Computed values

| compound | system | functional | remark | vertical (+1 → 0) level relative to the valence band maximum of 4H-SiC [eV] | Franck-Condon shift in the final state of the +1 → 0 charge transition [eV] | vertical (0 → +1) level relative to the valence band maximum of 4H-SiC [eV] | Franck-Condon shift in the final state of the 0 → +1 charge transition [eV] | mass-weighted distortion ΔQ (+1/0) [amu^½ Å] |
|---|---|---|---|---|---|---|---|---|
| Si on C's site near the interface of nitrided SiO2 on the polar faces of 4H-SiC | 6.4 Å into the 4H-SiC from interface 1, the Si face, (0001), of 4H-SiC against nitrided SiO2, at a site bonded to 4 Si | HSE06 | one site in one model; this method missed its lab check | 0.78 | 0.38 | 0.09 | 0.31 | 1.3 |